Cs2HgS2 (Pbam) was studied in PBE+D3(BJ), where its mean electron mass equals 0.58 electron masses.
trigonal GaAlBN3 (P3m1, #156) (at 1.5 GPa) was studied in PBEsol, where its mean electron mass equals 0.37 electron masses.